Calculated properties

HSE06 run on S on N's site with added H near the interface of SiO2 on the polar faces of GaN, 3.9 Å into the GaN from interface 1, the Ga face, (0001), of GaN against SiO2 (remark: one site in one model; this method missed its lab check) finished: E(+2/0) − EV, with EV of GaN = 2.63 eV
HISS run on N_O substitutional defect near the Al2O3/GaN(0001) interface, 2.7 Å into the amorphous Al2O3 from interface 1, the Ga face, (0001), of GaN against Al2O3, at a site bonded to 3 Al (remark: one site in one model; the same calculation in HSE06 missed its lab check) finished: E(0/-1) − EV, with EV of GaN = 1.99 eV